Ni2V2O7 (#15)
functional: DFT (r2SCAN)
remark: not the ground state
mean distance d_avg of the 5 nearest atoms from the Ni site: 1.982 angstrom